Relaxed structures from a DFT study of NH adsorbed on Al/Co-terminated CoAl(110) precovered with 14.3 Al per nm²

They can include metastable forms and reference structures, such as a clean host or a free molecule. Learned potentials proposed many of the starting structures, and made any amorphous part.

A slab (Al45Co32HN), relaxed in rev-vdW-DF2 with the first 32 atoms held:
79
Lattice="9.8332 0 0 -3.2777 9.2708 0 0 0 22.5" pbc="T T F"
Al 0 0 6
Co 2.458 0 6
Al 4.917 0 6
Co 7.375 0 6
Co -0.819 2.318 6
Al 1.639 2.318 6
Co 4.097 2.318 6
Al 6.555 2.318 6
Al -1.639 4.635 6
Co 0.819 4.635 6
Al 3.278 4.635 6
Co 5.736 4.635 6
Co -2.458 6.953 6
Al 0 6.953 6
Co 2.458 6.953 6
Al 4.917 6.953 6
Co 0.819 1.159 8.007
Al 3.278 1.159 8.007
Co 5.736 1.159 8.007
Al 8.194 1.159 8.007
Al 0 3.477 8.007
Co 2.458 3.477 8.007
Al 4.917 3.477 8.007
Co 7.375 3.477 8.007
Co -0.819 5.794 8.007
Al 1.639 5.794 8.007
Co 4.097 5.794 8.007
Al 6.555 5.794 8.007
Al -1.639 8.112 8.007
Co 0.819 8.112 8.007
Al 3.278 8.112 8.007
Co 5.736 8.112 8.007
Co 2.457 -0.001 10.011
Al 4.917 0.003 10.023
Co -0.812 2.332 9.997
Al 1.635 2.309 10.014
Co 4.1 2.315 10.013
Al 6.555 2.323 10.026
Co 0.809 4.632 10.009
Al 3.279 4.643 10.007
Co 5.741 4.633 10.017
Al 8.189 4.63 10.032
Co -2.459 6.953 10.013
Al 0.001 6.953 10.009
Co 2.462 6.959 10.005
Al 4.921 6.951 10.018
Al -3.27 9.268 10.011
Co 4.09 9.262 9.991
Al 8.206 1.157 11.901
Al 3.282 1.152 12.029
Co 2.444 3.48 11.986
Al 4.913 3.469 12.014
Co -0.81 5.806 12.044
Al 1.642 5.796 12.012
Co 4.109 5.794 12.044
Al 6.567 5.799 12.028
Al -1.647 8.097 12.034
Co 0.807 8.11 12.029
Al 3.298 8.1 12.035
Co 0.829 1.133 12.083
Co 5.745 1.154 12.092
Al -0.013 3.474 12.065
Co 7.364 3.472 12.132
Co 5.744 8.121 12.061
Al 1.67 2.427 14.004
Al 3.176 4.622 13.991
Al 1.762 9.134 14.033
Al 9.561 0.126 14.073
Al 6.856 2.01 14.083
Al -1.58 4.819 14.076
Al 0.074 6.89 14.059
Al 5.028 6.964 14.064
Al 5.78 4.471 14.606
Al 4.246 2.232 14.707
Al -0.913 9.257 14.694
Al 2.572 6.89 15.022
N 8.327 1.254 15.128
Al -0.479 2.861 15.265
H 7.998 0.782 15.978

A slab (Al45Co32HN), relaxed in rev-vdW-DF2 with the first 32 atoms held:
79
Lattice="9.8332 0 0 -3.2777 9.2708 0 0 0 22.5" pbc="T T F"
Al 0 0 6
Co 2.458 0 6
Al 4.917 0 6
Co 7.375 0 6
Co -0.819 2.318 6
Al 1.639 2.318 6
Co 4.097 2.318 6
Al 6.555 2.318 6
Al -1.639 4.635 6
Co 0.819 4.635 6
Al 3.278 4.635 6
Co 5.736 4.635 6
Co -2.458 6.953 6
Al 0 6.953 6
Co 2.458 6.953 6
Al 4.917 6.953 6
Co 0.819 1.159 8.007
Al 3.278 1.159 8.007
Co 5.736 1.159 8.007
Al 8.194 1.159 8.007
Al 0 3.477 8.007
Co 2.458 3.477 8.007
Al 4.917 3.477 8.007
Co 7.375 3.477 8.007
Co -0.819 5.794 8.007
Al 1.639 5.794 8.007
Co 4.097 5.794 8.007
Al 6.555 5.794 8.007
Al -1.639 8.112 8.007
Co 0.819 8.112 8.007
Al 3.278 8.112 8.007
Co 5.736 8.112 8.007
Al 0 0.002 10.007
Al 1.631 2.319 10.007
Co 4.089 2.307 9.988
Al 6.562 2.325 10.035
Co 9.005 2.334 10.013
Co 0.811 4.637 10.013
Al 3.282 4.644 10.035
Co 5.733 4.632 10.009
Al 8.188 4.633 10.042
Al 4.917 6.946 10.043
Co -2.451 6.963 9.99
Al 0.001 6.954 10.007
Co 2.476 6.951 10.013
Co -0.822 9.268 9.995
Al 1.642 9.264 10.007
Co 4.101 9.264 10.013
Al 4.866 3.405 11.94
Al 6.585 5.836 11.937
Al 3.263 1.139 12.021
Co 5.734 1.114 12.026
Co 0.818 1.154 12.005
Al 8.185 1.189 11.989
Al -0.044 3.509 12.049
Co 2.417 3.46 12.027
Al 1.671 5.796 11.99
Co 0.815 8.109 12.005
Al 3.323 8.081 12.049
Co -0.793 5.832 12.057
Al -1.641 8.109 12.057
Co 5.763 8.149 12.057
Co 7.312 3.538 12.259
Co 4.176 5.755 12.26
Al 1.489 2.358 14.013
Al 1.725 9.143 14.013
Al 9.644 0.219 14.071
Al 6.649 1.935 14.109
Al 2.888 4.596 14.109
Al 0.269 6.848 14.07
Al -1.672 5.087 14.174
Al 5.354 7.071 14.174
Al 5.542 4.358 14.255
Al 4.033 2.226 14.733
Al -0.882 9.184 14.732
Al -0.92 2.703 14.978
N 6.526 5.751 15.038
Al 2.854 6.987 14.975
H 6.592 5.846 16.056
